| crystal | space group | functional | mean density of states in a window of roughly ±0.2 eV centred on E_F [states/eV per atom] |
|---|---|---|---|
| AgIn₃Sr₂ | Cm, No. 8 | HSE06 | 0.404 |